Simulation summary

r2SCAN+U+rVV10 run on monoclinic HfTaMoO6 (space group P21/c) finished: crystal density = 8.54 g/cm3, energy above the lowest-energy combination of other phases = 37 meV per atom
band alignment in G0W0 (on r2SCAN's bands) run on tetragonal Cs2AuI5 (space group I4mm), (100) facet (remark: about 0.4 eV less on a face of like energy) finished: minimum band offset relative to Si (G0W0) = -0.34 eV
DFT-r2SCAN run on orthorhombic In4Nb7Mo5O24 (space group Amm2), (100) facet finished: surface energy = 0.10 J m-2
DFT-r2SCAN run on monoclinic Sr2CdWO6 (space group P21/c) finished: heat of formation = -2.63 eV atom⁻¹
G0W0 from r2SCAN run on triclinic Ge3Se5F2 (space group P-1) finished: theoretical G0W0 band gap = 2.87 eV
DFT-r2SCAN run on rhombohedral Ti2Hg2N (space group R-3m) finished: heat of formation = -0.89 eV atom⁻¹
DFT-r2SCAN run on tetragonal Ni6RuZn (space group I41/amd), hydrogen interstitial finished: single-atom hydrogen binding energy in the host = -0.07 eV, ΔV on adding one H atom = 1.8 Å³, ΔM_tot of the cell on adding one H atom = -2.08 μB, decrease in total magnetic moment on adding one H atom = 2.08 μB
DFT-r2SCAN run on Ta55Sb8Se10 (space group I4/mmm) finished: total magnetic moment per atom = 0.00 μ_B/atom
DFT-r2SCAN run on tetragonal Ru3Zn2Al2 (space group I4/mmm) finished: total magnetic moment per atom = 0.00 μ_B/atom
DFT-r2SCAN run on LaMgPd2Al (space group P4/nmm) finished: heat of formation = -0.78 eV atom⁻¹
DFT-r2SCAN run on rhombohedral Zr9SiAs8 (space group R-3), (11-26) facet finished: work function φ = 3.69 eV
r2SCAN+U run on Ba3TiO5 (space group P4/ncc) finished: total magnetic moment per atom = 0.00 μ_B/atom